First-principles data

| formula | symmetry | functional | remark | top zone-centre optical mode [cm^-1] |
|---|---|---|---|---|
| CaAuZn2Ge | I4mm | PBEsol | without LO-TO splitting | 218 |